CrAl (Pm3̄m); DFT (LDA); magnetic moment 0.00 μB per atom